Calculated properties

Compound & Case & Theory & Remark & Result \\
\hline
amorphous HfSiO4 network & reaction Si-O + H2 → Si-H + H-O of one molecule with one Si-O bond, one site chosen for a low-lying TS, bond length 1.59 Å, attacked Si neighbors: 4 O, leaving O neighbors: 1 Si + 1 Hf, Si–O–Hf angle: 103° & transition-state theory on r2SCAN+rVV10 & not checked against measurements; a learned potential made the glass; the attacked bond doesn't fully break; no tunnelling or back reaction & log10 of the prefactor in s⁻¹ (including the zero-point term, 25 °C) 12.1; log10 of the prefactor in s⁻¹ (including the zero-point term, 400 °C) 11.8; log10 of the prefactor in s⁻¹ (including the zero-point term, 900 °C) 11.5 \\
porous methylated silica glass (SiCOH) containing two CH3 groups per three Si (modeled by Si27C18O45H54) & reaction Si-O + NH3 → Si-NH2 + H-O of one molecule with one Si-O bond, at one Si–O–Si linkage of 131°, 1.64 Å breaking bond selected for a low-energy saddle point, target Si bonded to 3 O and 1 C, leaving O to 2 Si & transition-state theory on r2SCAN+rVV10 & not checked against measurements; the glass is a bond-switching model; no tunnelling or back reaction & log10 of the prefactor in s⁻¹ (including the zero-point term, 25 °C) 11.0; log10 of the rate constant in s⁻¹ (once the molecule is beside the bond, 400 °C) 1.1; log10 of the rate per bond in s⁻¹ (in equilibrium with the gas at 1 bar, 400 °C) -3.0; log10 of the prefactor in s⁻¹ (including the zero-point term, 400 °C) 11.0; log10 of the rate constant in s⁻¹ (once the molecule is beside the bond, 900 °C) 5.2; log10 of the rate per bond in s⁻¹ (in equilibrium with the gas at 1 bar, 900 °C) 0.5 \\
BPSG oxide with atomic ratios B/Si = 3/14 and P/Si = 2/14 (simulation cell Si28B6P4O75) & reaction P=O + H2O → P(OH)-OH of one molecule with one P=O bond, for a typical P=O bond of 1.45 Å, d(P–O) = 1.45, 1.56, 1.57, 1.61 Å at the attacked P, doubly bonded O coordinated to 1 P & transition-state theory on r2SCAN+rVV10 & not checked against measurements; the glass is a bond-switching model; no tunnelling or back reaction & log10 of the prefactor in s⁻¹ (including the zero-point term, 900 °C) 13.0 \\
amorphous BN with sp² bonding & reaction B-N + H2 → B-H + H-N of one molecule with one B-N bond, single typical site: bond length 1.46 Å, B under attack with 3 N neighbors, departing N with 3 B neighbors and angles to the bond of 119° and 129° & transition-state theory on r2SCAN+rVV10 & not checked against measurements; the glass is a bond-switching model; the attacked bond doesn't fully break; no tunnelling or back reaction & log10 of the prefactor in s⁻¹ (including the zero-point term, 25 °C) 9.4; log10 of the rate constant in s⁻¹ (once the molecule is beside the bond, 400 °C) -6.3; log10 of the rate per bond in s⁻¹ (in equilibrium with the gas at 1 bar, 400 °C) -8.4; log10 of the prefactor in s⁻¹ (including the zero-point term, 400 °C) 9.3; log10 of the rate constant in s⁻¹ (once the molecule is beside the bond, 900 °C) 0.1; log10 of the rate per bond in s⁻¹ (in equilibrium with the gas at 1 bar, 900 °C) -2.1 \\
borosilicate glass with four B to 15 Si (modelled as Si30B8O72) & reaction Si-O + HF → Si-F + H-O of one molecule with one Si-O bond, at one 1.63 Å bond picked for a low product, with the attacked Si bonded to 4 O, and the leaving O to 1 B and 1 Si at an angle of 137° to the bond & transition-state theory on r2SCAN+rVV10 & not checked against measurements; the glass is a bond-switching model; no tunnelling or back reaction & log10 of the prefactor in s⁻¹ (including the zero-point term, 900 °C) 12.7 \\
a-SiCN:H with 39 at.% H (modeled as Si36N22C28H54) & reaction Si-N + H2 → Si-H + H-N of one molecule with one Si-N bond, at one 1.77 Å bond picked for a low product, with the attacked Si bonded to 1 H, 1 N and 2 C, and the leaving N to 1 H and 2 Si at angles of 114° and 121° to the bond & transition-state theory on r2SCAN+rVV10 & not checked against measurements; the glass is a bond-switching model; no tunnelling or back reaction & log10 of the prefactor in s⁻¹ (including the zero-point term, 900 °C) 8.7 \\
amorphous SiC:H with a hydrogen content of 42 at.% (simulation cell Si40C44H60) & reaction Si-CH3 + H2O → Si-OH + CH4 of one molecule with one Si-CH3 bond, at one 1.89 Å bond picked for a low product, with the attacked Si bonded to 3 C and 1 Si, and the leaving C to 3 H and 1 Si at angles of 107°, 107° and 119° to the bond & transition-state theory on r2SCAN+rVV10 & not checked against measurements; the glass is a bond-switching model; no tunnelling or back reaction & log10 of the prefactor in s⁻¹ (including the zero-point term, 900 °C) 13.9 \\
Si32P4O74 model of phosphosilicate glass with one phosphorus atom per eight silicon atoms & reaction Si-O + HBr → Si-Br + H-O of one molecule with one Si-O bond, for one representative 1.61 Å Si–O bond, attacked Si coordinated by 4 O, leaving O by 2 Si, Si–O–Si angle 158° & transition-state theory on r2SCAN+rVV10 & not checked against measurements; the glass is a bond-switching model; no tunnelling or back reaction & log10 of the prefactor in s⁻¹ (including the zero-point term, 25 °C) 11.1; log10 of the rate constant in s⁻¹ (once the molecule is beside the bond, 400 °C) -4.1; log10 of the rate per bond in s⁻¹ (in equilibrium with the gas at 1 bar, 400 °C) -10.4; log10 of the prefactor in s⁻¹ (including the zero-point term, 400 °C) 11.6; log10 of the rate constant in s⁻¹ (once the molecule is beside the bond, 900 °C) 2.7; log10 of the rate per bond in s⁻¹ (in equilibrium with the gas at 1 bar, 900 °C) -3.8 \\
amorphous Si40O70 cell representing SiOₓ at x = 1.75 & reaction Si-O + NH3 → Si-NH2 + H-O of one molecule with one Si-O bond, for one 1.63 Å Si–O bond selected for low product energy, attacked Si coordinated by 4 O, leaving O by 2 Si, Si–O–Si angle 139° & transition-state theory on r2SCAN+rVV10 & not checked against measurements; the glass is a bond-switching model; no tunnelling or back reaction & log10 of the prefactor in s⁻¹ (including the zero-point term, 25 °C) 11.1; log10 of the rate constant in s⁻¹ (once the molecule is beside the bond, 400 °C) 3.7; log10 of the rate per bond in s⁻¹ (in equilibrium with the gas at 1 bar, 400 °C) 0.0; log10 of the prefactor in s⁻¹ (including the zero-point term, 400 °C) 11.0; log10 of the rate constant in s⁻¹ (once the molecule is beside the bond, 900 °C) 6.7; log10 of the rate per bond in s⁻¹ (in equilibrium with the gas at 1 bar, 900 °C) 2.1 \\
low-k organosilicate glass (SiCOH) with a 1:3 CH3:Si ratio (Si30C10O55H30 supercell) & reaction Si-CH3 + NH3 → Si-NH2 + CH4 of one molecule with one Si-CH3 bond, single typical site: bond length 1.83 Å, Si under attack with 3 O and 1 C neighbors, departing C with 3 H and 1 Si neighbors and angles to the bond of 109°, 111° and 112° & transition-state theory on r2SCAN+rVV10 & not checked against measurements; the glass is a bond-switching model; no tunnelling or back reaction & log10 of the prefactor in s⁻¹ (including the zero-point term, 900 °C) 11.4 \\
Si28B24N54C8H10 model of amorphous SiBCN with 8 at.% hydrogen & reaction Si-C + H2O → Si-OH + H-C of one molecule with one Si-C bond, single typical site: bond length 1.9 Å, Si under attack with 2 N and 2 C neighbors, departing C with 2 B and 2 Si neighbors and angles to the bond of 95°, 115° and 130° & transition-state theory on r2SCAN+rVV10 & not checked against measurements; the glass is a bond-switching model; other bonds change too; the attacked bond doesn't fully break; no tunnelling or back reaction & log10 of the prefactor in s⁻¹ (including the zero-point term, 25 °C) 14.1; log10 of the prefactor in s⁻¹ (including the zero-point term, 400 °C) 12.9; log10 of the prefactor in s⁻¹ (including the zero-point term, 900 °C) 12.6 \\
Si40O40N18C10H14 model of amorphous SiOCN with 11 at.% hydrogen & reaction Si-N + HF → Si-F + H-N of one molecule with one Si-N bond, reaction at one 1.75 Å bond selected for a low product state, where the attacked Si has 2 O and 2 N ligands and the departing N binds 3 Si at 125° and 126° to that bond & transition-state theory on r2SCAN+rVV10 & not checked against measurements; the glass is a bond-switching model; no tunnelling or back reaction & log10 of the prefactor in s⁻¹ (including the zero-point term, 25 °C) 12.8; log10 of the rate constant in s⁻¹ (once the molecule is beside the bond, 400 °C) 5.6; log10 of the rate per bond in s⁻¹ (in equilibrium with the gas at 1 bar, 400 °C) 1.8; log10 of the prefactor in s⁻¹ (including the zero-point term, 400 °C) 12.5; log10 of the rate constant in s⁻¹ (once the molecule is beside the bond, 900 °C) 8.4; log10 of the rate per bond in s⁻¹ (in equilibrium with the gas at 1 bar, 900 °C) 3.3 \\
FSG (SiOF) with 7 at.% F (modeled as Si36F8O68) & reaction Si-F + HBr → Si-Br + HF of one molecule with one Si-F bond, for a single site chosen for its low-energy transition state, bond length 1.58 Å, the Si under attack bound to 1 F and 3 O and the departing F to 1 Si & transition-state theory on r2SCAN+rVV10 & not checked against measurements; the glass is a bond-switching model; no tunnelling or back reaction & log10 of the prefactor in s⁻¹ (including the zero-point term, 900 °C) 11.6 \\
amorphous Si-O-C network in which 9% of the atoms are C and none are H (model stoichiometry Si42C10O64) & reaction Si-C + H2O → Si-OH + H-C of one molecule with one Si-C bond, scissile bond 2.05 Å, one site picked for a low-lying TS, Si reaction center bound to 2 O and 2 C, departing C bound to 4 Si at 100°, 101° and 113° from the scissile bond & transition-state theory on r2SCAN+rVV10 & not checked against measurements; the glass is a bond-switching model; no tunnelling or back reaction & log10 of the prefactor in s⁻¹ (including the zero-point term, 25 °C) 10.8; log10 of the rate constant in s⁻¹ (once the molecule is beside the bond, 400 °C) 5.1; log10 of the rate per bond in s⁻¹ (in equilibrium with the gas at 1 bar, 400 °C) 1.5; log10 of the prefactor in s⁻¹ (including the zero-point term, 400 °C) 10.6; log10 of the rate constant in s⁻¹ (once the molecule is beside the bond, 900 °C) 7.3; log10 of the rate per bond in s⁻¹ (in equilibrium with the gas at 1 bar, 900 °C) 2.8 \\
densified SiO2 glass & reaction Si-O + H2O → Si-OH + H-O of one molecule with one Si-O bond, one site chosen for a low-lying TS, d(Si–O) = 1.62 Å, ∠Si–O–Si = 138°, 4 O on the attacked Si, 2 Si on the leaving O & transition-state theory on r2SCAN+rVV10 & not checked against measurements; the glass is a bond-switching model; no tunnelling or back reaction & log10 of the prefactor in s⁻¹ (including the zero-point term, 25 °C) 15.0; log10 of the rate constant in s⁻¹ (once the molecule is beside the bond, 400 °C) 8.3; log10 of the rate per bond in s⁻¹ (in equilibrium with the gas at 1 bar, 400 °C) 2.8; log10 of the prefactor in s⁻¹ (including the zero-point term, 400 °C) 14.0; log10 of the rate constant in s⁻¹ (once the molecule is beside the bond, 900 °C) 10.4; log10 of the rate per bond in s⁻¹ (in equilibrium with the gas at 1 bar, 900 °C) 3.7 \\
CH2-bridged OSG (SiCOH) with CH2 at 25% of the bridging sites (modeled as Si32C16O48H32) & reaction Si-C + H2 → Si-H + H-C of one molecule with one Si-C bond, one bond selected for low E_product, r = 1.87 Å, θ(Si–C–X) = 107°/111°/116°, nearest neighbors of attacked Si: 2 O and 2 C, of leaving C: 2 H and 2 Si & transition-state theory on r2SCAN+rVV10 & not checked against measurements; the glass is a bond-switching model; other bonds change too; no tunnelling or back reaction & log10 of the prefactor in s⁻¹ (including the zero-point term, 900 °C) 9.0 \\